Simulation summary

At the r2SCAN+rVV10//rev-vdW-DF2 level, CH<sub>3</sub>I_ads → CH<sub>3</sub>_ads + I_ads on silicon-terminated CoSi<sub>2</sub>(111) (remark: not checked against measurements) shows a reaction energy (each species adsorbed separately) of -1.61 eV.
At the B2GP-PLYP-D3(BJ)//ωB97X-D3(BJ) level, the reaction GaF<sub>2</sub>I(g) + e⁻ → GaF<sub>2</sub>⁺(g) + I⁻(g) + e⁻ (remark: not checked against measurements) shows a thermochemical threshold energy at 0 K of 9.28 eV.
At the r2SCAN-D4//ωB97X-D3(BJ) level, the gas-phase ion-pair formation e⁻ + SiHEt3 → SiEt3⁺ + H⁻ + e⁻ (remark: not checked against measurements) shows a thermochemical threshold energy at 0 K of 9.19 eV.
At the PBEsol ΔSCF on r2SCAN+rVV10 geometries level, a surface Al atom (bonded to 4 N, and to Mg of the adsorbate; 0.9 Å below the adsorbate-free surface's top heavy atom) beside intact adsorbed MgCp2 on bare (10-10) face of AlN (adsorbed at a surface density of 1.08 × 10¹⁴ per cm²) (remark: its lab check passed, but had no case like this; partly dissociated, with a bond stretched by over 18%) shows a core-level Al 2p3/2 binding-energy shift (relative to the substrate's own line) of -0.09 eV.